* polar orthorhombic HfO₂ (space group 29) with cation-site Sr at 3.12% and compensating O vacancies on 1.56% of the O sublattice, coherent with the (001) plane of the polar phase at -2% biaxial strain, in its own most stable orientation, one SQS supercell (Hf₃₁SrO₆₃): r2SCAN+rVV10 effective coordination number of Sr 6.2, mean bond distance of Sr to its bonded neighbours 2.434 Å, effective coordination number of Hf 6.6, mean bond distance of Hf to its bonded neighbours 2.126 Å, effective coordination number of O 3.4, mean bond distance of O to its bonded neighbours 2.127 Å
* SnAuY [P6₃mc], geometry optimized at the r²SCAN level: r2SCAN + spin-orbit coupling + Boltzmann transport with a constant mean free path (remark: not checked against measurements) orbital magnetoresistance with the field perpendicular to the current (three-axis average, field × mean free path = 100 T nm) 1.8 %, orbital magnetoresistance with the field perpendicular to the current (three-axis average, field × mean free path = 1000 T nm) 110 %, orbital Δρ/ρ (B ∥ I, three-axis average, Bℓ = 100 T nm) 0.30 %, orbital Δρ/ρ (B ∥ I, three-axis average, Bℓ = 1000 T nm) 8.4 %
* asymmetric 52.2° grain boundary (3 -4 0)/(2 -11 10) (Σ75) in CsCl-type RhAl: PBEsol (remark: not checked against measurements) grain boundary formation energy 1.66 J m-2
* wurtzite AlN with 8.33% Ca and 4.17% Ta on the cation sublattice, stress-free, Al₄₂Ca₄Ta₂N₄₈ SQS supercell, one configuration: HSE06 (remark: not checked against measurements) a-axis lattice constant 3.179 Å, lattice parameter c 5.029 Å
* substitutional defect Al_Hf in an unsupported 1T-HfS₂ sheet one monolayer thick: HSE06 (remark: such values missed their lab check) ε(-/+) − Ev 0.44 eV, Ec − ε(-/+) 1.74 eV, ε(+1/-1) − E_vac -6.61 eV
* 4H-SiC [P63mc], As on Si's site next to a vacancy of C, on the hexagonal site of Si and the quasi-cubic site of C, net spin 0 μB at charge +3 and 1 μB at charge +2: HISS (remark: the pair isn't bound at some charges; other motions may carry the capture; such barriers missed their lab check, and real ones can be far lower) electron capture barrier from Marcus theory (initial charge state +3) 1.72 eV
* a-InGaZnO₄ model prepared by cooling at 3 K/ps, In atom (with a share of the trapped electrons; neighbours O at 2.07, 2.14, 2.20, 2.28 and 2.43 Å; nearest metal In at 2.85 Å; 1.89 Å from the defect) at an O vacancy holding one H (charge -1; as H on metal; the missing O was bonded to 3 In; nearest metals In at 1.9 Å, In at 1.9 Å, In at 2.0 Å, Zn at 2.9 Å and Ga at 3.5 Å): r²SCAN (remark: such values missed their lab check, which had only other elements; a learned potential made the glass; metals trap two of the electrons, and in HSE06 such forms are almost never as stable as charge +1; includes a lasting rearrangement of the glass; the sign means little, as η is near 1) ¹¹⁵In C_Q 119 MHz, EFG asymmetry parameter η 0.93
* reaction CO* → C* + O* on Si-terminated tetragonal MoSi2(112): RPBE//rev-vdW-DF2 (remark: the surface itself rearranges) Ea from the adsorbed reactant 1.02 eV, ETS relative to the gas-phase reactant 0.71 eV